First-principles data

Ag in an interstitial position (Ag_i) in InSb-I (atoms exchanged with reservoirs of the pure elements) was studied in r²SCAN+rVV10 with HSE06 band edges (remark: an unsure finite-size correction; a lower state may be missing; not checked against measurements), where its defect formation enthalpy with the Fermi energy at midgap equals 0.76 eV and its energetically most favorable charge state, Fermi level halfway between VBM and CBM equals 1 e. Within ωB97X-D3(BJ), the transition state for the gas-phase protolysis reaction Al(CH3)Cl2 + HCl → AlCl3 + CH4 (via the spin-singlet route) is found to have an absolute value of the imaginary frequency of 843 1/cm and a Σq_Hirshfeld (atoms of reactant 1) of -0.09 e. the gas-phase dissociative electron attachment e⁻ + Co(CO)(NO)(py) → Co(CO)(py) + NO⁻ (py: pyridine) was studied in ωB97M-V//ωB97X-D3(BJ) (remark: not checked against measurements; spin-contaminated), where its thermodynamic threshold (T = 0 K) equals 1.48 eV. An O atom (neighbours Ga at 1.83 Å (which has 4 O), Zn at 1.93 Å (4 O), Zn at 1.97 Å (5 O)) in amorphous ternary oxide containing gallium and zinc in a mole ratio of 1 to 1 (quenched, defect-free, sample ID 1, 1 eV broadening applied, energy calibrant: measured ZnO peak) was studied in r²SCAN with a full core hole (remark: such values missed their lab check; a learned potential made the glass), where its O K-edge onset energy (σ = 0.25 Mb) equals 532.28 eV, its E_centroid (O K-edge XAS, 528–548 eV) equals 538.50 eV, its energy of the 1st of 2 peaks in the oxygen K-edge X-ray absorption spectrum equals 534.9 eV and its absorption peak position E_peak at the O K edge (peak 2 of 2) equals 538.0 eV. Within optB88-vdW//rev-vdW-DF2, the surface reaction HfH(NH2)_ads → HfH_ads + NH2_ads at the Hf/N-terminated (100) surface of HfN (remark: the same calculation in rev-vdW-DF2 missed its lab check) is found to have an E_TS − E_IS, with the adsorbed reactant as initial state of 1.31 eV. an N dangling bond (backed by two Si) with added H near the interface of Si3N4 on the polar faces of GaN (5.3 Å into the amorphous Si3N4 from interface 1, the Ga face, (0001), of GaN against Si3N4) was studied in HSE06 (remark: one site in one model; a lower structure may be missing; not checked against measurements), where its E_bind(H) referenced to H interstitial 1.8 Å deep in a-Si3N4, E_F = (E_V + E_C)/2 of GaN, positive for binding equals 0.12 eV and its E_B for H relative to H_i 1.8 Å into a-Si3N4 (E_F at GaN CBM, E_B > 0 bound) equals 0.67 eV. Within r²SCAN with half a core hole, an O atom (of a hydroxyl; neighbours In at 2.19 Å (which has 6 O), In at 2.20 Å (6 O), Zn at 2.27 Å (4 O); H at 0.981 Å; 0.98 Å from the defect) at interstitial H (charge +1; as a hydroxyl; nearest metals In at 2.6 Å, In at 2.6 Å, Zn at 2.8 Å, Ga at 3.0 Å and Ga at 3.0 Å) in amorphous InGaZnO4 of low density (5.53 g/cm³) (1 eV broadening, energy scale calibrated to ZnO's measured peak) (remark: not checked against measurements; a learned potential made the glass) is found to have an oxygen K-edge photoabsorption cross section at peak 1 of 2 of 1.07 Mb and an O K-edge absorption cross section at the 2nd of 2 peaks of 1.27 Mb. An Y–N defect pair (Y_Zr–N_O) in monoclinic O2Zr (charge +3, spin 1/2, on the O site with 3 Zr at a mean 2.09 Å, about C1 symmetry, nucleus: O with 4 Zr at 2.13 to 2.27 Å, 2.56 Å from the atom with the most spin) was studied in HSE06, where its isotropic hyperfine parameter a for ¹⁷O equals -9.24 MHz, its uniaxial hyperfine constant b of the oxygen-17 nucleus (A∥ = a + 2b) equals -3.21 MHz, its e²qQ/h for ¹⁷O equals -1.06 MHz, its quadrupole asymmetry parameter equals 0.46, its site spin magnetisation (Voronoi-cell integration) equals 0.018 electrons and its spin-up minus spin-down s occupation in the atom's PAW sphere equals 0.001 electrons. TiI4* dissociation into TiI3* and I* on Al-terminated Al3Ti(110) with 17.1 preadsorbed H atoms per nm² (simulation cell of 1.4 nm² in the surface plane) was studied in optB88-vdW//rev-vdW-DF2 (remark: the same calculation in rev-vdW-DF2 missed its lab check on clean surfaces' barriers; the surface itself rearranges; the layer rearranges into a higher form than its reference, and a lower one may exist; an adsorbed state may be short-lived; it may split as it lands; the search may have missed a lower arrangement of the layer), where its E_TS − E_IS, with the adsorbed reactant as initial state equals 0.13 eV. N2O on amorphous HfO2 with fluorine at 6.7 per nm² (intact molecule, surface coverage 0.84 nm^-2) was studied in HSE06-D3//r²SCAN+rVV10 (remark: not checked against measurements; one small patch, and a learned potential made the glass; the surface is metastable, as it has a lower form), where its adsorption energy (negative if bound) equals -0.52 eV. Within HSE06, a regular As–As bond carrying 2 additional F atoms, near the Al2O3/As-terminated In0.5Ga0.5As(001) interface (bottom As-terminated (001) In0.5Ga0.5As/Al2O3 interface #2, site 1.2 Å into In0.5Ga0.5As) (remark: one site in one model; a lower state of another sort isn't counted; the passivant doesn't stay bonded at the defect; includes a wider rearrangement of the stack; not checked against measurements) is found to have a binding energy (positive if bound) relative to 2 separate atoms of interstitial F 8.6 Å into the In0.5Ga0.5As (Fermi level at mid-gap of In0.5Ga0.5As) of 3.22 eV and a binding energy (positive if bound) relative to 2 separate atoms of interstitial F 8.6 Å into the In0.5Ga0.5As (Fermi level at the CBM of In0.5Ga0.5As) of 3.10 eV. B on Si's site next to Ge on Si's site in alpha-quartz SiO2 [P3221] (net spin 1 μB at charge -2 and 0 μB at charge -3, in a metastable form at charge -3) was studied in r²SCAN (remark: one charge is never the lowest (negative U); the pair isn't bound at some charges; an unsure charge correction; one vibration describes it poorly; such values missed their lab check), where its Huang–Rhys factor in charge state -2, starting from the geometry of charge state -3 equals 42, its effective phonon energy at charge -2, -2/-3 configuration coordinate equals 38 meV, its Huang–Rhys factor in charge state -3, starting from the geometry of charge state -2 equals 32, its effective phonon energy at charge -3, -2/-3 configuration coordinate equals 62 meV and its PL FWHM (0 K, hole capture, initial charge -3) equals 0.57 eV. the Sc_Pd defect 4.5 Å below the Pd(111) surface was studied in RPBE on rescaled rev-vdW-DF2 geometries (remark: the same calculation in rev-vdW-DF2 missed its lab check on pure metals), where its reaction energy ΔE for host + Sc(s) → Sc-substituted host + Pd(s) equals -3.66 eV. P on In's site next to Si on In's site in zinc-blende InP [F-43m] (charge +2, spin 1/2, about Cs symmetry) was studied in r²SCAN on HSE06 geometries, where its total spin-up minus spin-down population of the In atoms equals 0.09 electrons, its total spin-up minus spin-down population of the P atoms equals 0.87 electrons and its total spin-up minus spin-down population of the Si atoms equals 0.04 electrons. Within rev-vdW-DF2//r²SCAN+rVV10, the etch step (*Ge)SiH2Cl + HCl(g) → *GeH + SiH2Cl2(g) (HCl breaking the last Si-Ge back bond) on H-terminated Ge(111) (one H per surface Ge atom) (periodic slab with a lateral area of 1.25 nm²) (remark: not checked against measurements) is found to have an adsorption energy of the pre-reaction complex (negative if exothermic) of -0.22 eV, an energy of the separated products relative to the separated reactants of -0.41 eV, a ΔE_rxn from isolated reactants to adsorbed products (before desorption) of -0.64 eV and a desorption energy E_des of the volatile product of 0.23 eV. Within rev-vdW-DF2, dissociation of adsorbed SiH2I2 into SiHI2* and H* on Si-terminated NbSi2(10-12) bearing 3.9 N(CH3)2 per nm² (simulation cell of 1.53 nm² in the surface plane) (remark: not checked against measurements; an adsorbed state may be short-lived; it may split as it lands; the surface itself rearranges; a bond is so stretched that an adsorbate may be little more than its pieces; the layer rearranges into a higher form than its reference, and a lower one may exist) is found to have a reaction energy with each species adsorbed separately of -0.65 eV. An O atom (of a hydroxyl; neighbours In at 2.10 Å (which has 5 O), In at 2.17 Å (5 O), In at 2.27 Å (6 O); H at 0.997 Å; 1.0 Å from the defect) at interstitial H (charge +1; as a hydroxyl; nearest metals In at 2.4 Å, In at 2.5 Å, Ga at 2.6 Å, In at 2.8 Å and In at 3.0 Å) in amorphous indium gallium zinc oxide with an atomic ratio of In:Ga:Zn = 2:1:1 (broadening = 1 eV, energy calibrated to expt. ZnO peak) was studied in r²SCAN with a full core hole (remark: not checked against measurements; a learned potential made the glass), where its oxygen K-edge photoabsorption cross section at peak 1 of 2 equals 1.15 Mb and its O K-edge absorption cross section at the 2nd of 2 peaks equals 1.15 Mb. Tc substituting for Si (Tc_Si) in zinc-blende GeSi (alloy with ordered site occupancies, energetically preferred defect structure taken separately for each charge) was studied in HSE06 (remark: not checked against measurements), where its triply degenerate eigenvalue of the elastic dipole tensor (q = -1, E_F = E_v, > 0 for dilatation of the crystal) equals 1.0 eV. the transition state for the gas-phase protolysis reaction RuCl2(CO)3 + HCOOH → Ru(HCOO)Cl(CO)3 + HCl (via the spin-singlet route) was studied in ωB97X-D3(BJ), where its breaking Ru–Cl bond length equals 2.50 Å, its order of the breaking ruthenium-chlorine bond from Mayer analysis equals 0.53, its breaking H–O bond length equals 1.44 Å, its order of the breaking hydrogen-oxygen bond from Mayer analysis equals 0.19, its forming Ru–O bond length equals 2.09 Å and its forming-bond Ru-O Mayer BO equals 0.45. Within r²SCAN, Ir migration by the vacancy mechanism in ScAl [Pm-3m] (on Al's site, paired with a vacancy of Al) is found to have a Bader charge of Ir in the lowest-energy configuration of -2.85 e, a μ(Ir) in the lowest-energy state of 0 μB, a ΔV_rel (ground state) of -10.5 Å3, a minimum Ir-Sc distance in the ground state of 2.81 Å and a minimum Ir-Al distance in the ground state of 3.25 Å. N_Si near the SiO2/Si(001) interface (8.9 Å into the Si from interface 1, Si coordination 4) was studied in r²SCAN (remark: one site in one model; the same calculation in HSE06 missed its lab check), where its (+1/0) charge transition level above the Si VBM equals 0.13 eV and its (0/-1) charge transition level above the Si VBM equals 0.69 eV. The O atom (of those within 4 Å) whose 1s level changes most at an O vacancy (charge +2) in amorphous ternary oxide containing gallium and zinc in a mole ratio of 5 to 1 was studied in r²SCAN ΔSCF (remark: not checked against measurements; a learned potential made the glass; without the cell's charged background, about 0.2 eV higher per unit of positive charge; some sites include a lasting rearrangement of the glass), where its average O 1s chemical shift from the mean oxygen binding energy in the defect-free film (35 sites) equals 0.50 eV, its O 1s chemical shift with respect to the average O 1s binding energy in the defect-free film, lowest of 35 sites equals -0.61 eV, its XPS binding-energy shift of O 1s from the oxygen average in the defect-free film (highest value among 35 sites) equals 1.64 eV, its relative O 1s binding energy (O mean in the defect-free film set to zero), mean across the 6 sites with 2 Ga + 1 Zn coordination equals 0.06 eV, its O 1s ⟨ΔE_b⟩ over the 20 sites with bonds to 3 Ga (zero at the mean O binding energy of the film without defects) equals 0.72 eV and its relative O 1s binding energy (O mean in the defect-free film set to zero), mean across the 5 sites with 3 Ga + 1 Zn coordination equals 0.32 eV. Within harmonic transition-state theory on optB88-vdW//rev-vdW-DF2, the reaction Mo(CH2CHCH2)Cp(CO)2* + O* → Mo(CH2CHCH)Cp(CO)2* + OH* on Mo(110) precovered with 9.1 O per nm² (simulation cell of 1.75 nm² in the surface plane) (remark: the same calculation in rev-vdW-DF2 missed its lab check on clean surfaces' barriers; the layer rearranges into a higher form than its reference, and a lower one may exist; may be too fast, as any rise to the separated fragments isn't counted) is found to have a log10 of the site-normalized forward rate constant in s⁻¹ at unit coverages, 200 °C of -3.6, a log10 of the site-normalized forward rate constant in s⁻¹ at unit coverages, 300 °C of -0.7 and a log10 of the site-normalized forward rate constant in s⁻¹ at unit coverages, 400 °C of 1.3. An O atom (bonded to 3 In and 1 Zn; 3.07 Å from the defect) at an O vacancy (charge 0; the missing O was bonded to 2 In and 1 Zn; nearest metals In at 1.7 Å, In at 1.9 Å, Zn at 2.0 Å, Zn at 2.9 Å and Ga at 3.6 Å) in amorphous indium gallium zinc oxide with an atomic ratio of In:Ga:Zn = 2:1:2 was studied in r²SCAN (remark: not checked against measurements; a learned potential made the glass; with the core hole its sign may differ), where its O 1s binding energy shift in the initial-state approximation, relative to the O mean in the pristine film equals 0.05 eV and its initial-state O 1s core-level shift (CLS) from the same atom's binding energy in the pristine structure equals 0.01 eV. A Zn atom (bonded to 4 O; 3.07 Å from the defect) at an O vacancy holding one H (charge -1; as H on metal; the missing O was bonded to 4 Zn; nearest metals Zn at 1.6 Å, Zn at 1.8 Å, Zn at 1.8 Å, Zn at 2.3 Å and Zn at 3.1 Å) in amorphous In-Ga-Zn oxide (In:Ga:Zn = 1:3:6) was studied in r²SCAN (remark: not checked against measurements; a learned potential made the glass; metals trap two of the electrons, and in HSE06 such forms are almost never as stable as charge +1; without the cell's charged background, about 0.2 eV higher per unit of positive charge; with the core hole its sign may differ), where its Zn 1s binding energy shift in the initial-state approximation, relative to the Zn mean in the pristine film equals 0.08 eV and its initial-state Zn 1s core-level shift (CLS) from the same atom's binding energy in the pristine structure equals -0.22 eV. Within r²SCAN+rVV10//rev-vdW-DF2, the reaction TiCl4* → TiCl3* + Cl* on Al-terminated γ-TiAl(110) precovered with 8.8 H per nm² (simulation cell of 1.37 nm² in the surface plane) (remark: the same calculation in rev-vdW-DF2 missed its lab check on clean surfaces' barriers; the energy of spin polarization is rev-vdW-DF2's; the slab's lower magnetic state isn't used) is found to have an E_TS − E_IS, with the adsorbed reactant as initial state of 0.52 eV, an energy of the activated complex relative to the reactant in the gas phase of -2.05 eV and a ΔE_TS relative to the clean surface (gas-phase reference for both) of -0.09 eV. An Y–B defect pair (Y_Al–B_Al) in wurtzite AlN (ground-state structure at each charge state q) was studied in HSE06 (remark: not checked against measurements), where its Fermi level above E_V at which the stable charge state changes between +1 and 0, for a hydrostatic volume change of -1.5% equals 0.835 eV, its Fermi level above E_V at which the stable charge state changes between +1 and 0, for a hydrostatic volume change of +1.5% equals 0.940 eV, its (+1/0) charge transition level above the VBM at +2% biaxial strain in the (001) plane equals 0.673 eV, its CTL (+1/0) from the valence band edge at -1% strain, [100] uniaxial loading, most favourable orientation equals 0.918 eV and its CTL (+1/0) from the valence band edge at +1% strain, [100] uniaxial loading, most favourable orientation equals 0.844 eV. The band of the N-H stretch of hydrogen-bonded NH2 bonded to Hf and Si (one mode per cell) at the reacting site before the step N-HfCl3* + NH3 → N-HfCl2(NH2)* + HCl (earlier: HfCl4 binds at N-H and loses Cl as HCl) on β-Si3N4(0001) functionalized with NH2 at 6.0/nm² and NH at 6.0/nm² (lateral cell size 1.5 nm²) was studied in PBEsol (remark: not checked against measurements), where its infrared intensity per cell for polarization perpendicular to the surface equals 43 km/mol. Within r²SCAN on HSE06 geometries, a La–La defect pair (La_Al–La_Al) in α-Al2O3 (charge +1, spin 1/2, about C1 symmetry, nucleus: Al with 6 O at 1.80 to 2.01 Å, 1.96 Å from the atom with the most spin) is found to have a ²⁷Al C_Q of 4.19 MHz and a site spin magnetisation (Voronoi-cell integration) of -0.007 electrons. Within HSE06, an O vacancy near the interface of HfO2/SiO2 on Si(001) (model 2) (1.6 Å into amorphous SiO2 from interface 3 (second SiO2/HfO2 interface), site bonded to 1 Hf and 2 Si) (remark: one site in one model; this method missed its lab check) is found to have an isotropic 29Si hyperfine parameter at the most spin-polarized atom in charge state +1 of -1177.9 MHz. the reaction H2O* + Cl* → HCl* + OH* on Rh(211) precovered with 5.6 Cl per nm² (simulation cell of 1.07 nm² in the surface plane) was studied in harmonic transition-state theory on optB88-vdW//rev-vdW-DF2 (remark: the same calculation in rev-vdW-DF2 missed its lab check on clean surfaces' barriers), where its log10 of the site-normalized forward rate constant in s⁻¹ at unit coverages, 200 °C equals -1.8, its log10 of the site-normalized forward rate constant in s⁻¹ at unit coverages, 300 °C equals 0.7, its log10 of the site-normalized forward rate constant in s⁻¹ at unit coverages, 400 °C equals 2.5 and its log10(k_rev/s⁻¹) at 300 °C, per site at unit coverages equals 8.0. Within HSE06 on r²SCAN geometries, an O atom (bonded to 2 In and 1 Ga; 3.78 Å from the defect) at interstitial H (charge -1; as H on metal; nearest metals Ga at 1.7 Å, In at 2.1 Å, In at 2.1 Å, In at 2.9 Å and Ga at 3.2 Å) in amorphous indium gallium zinc oxide with an atomic ratio of In:Ga:Zn = 3:2:1 (remark: such values missed their lab check; a learned potential made the glass; usually not the lowest form at this charge) is found to have a ¹⁷O quadrupole coupling C_Q (eQV_zz/h) of 2.00 MHz.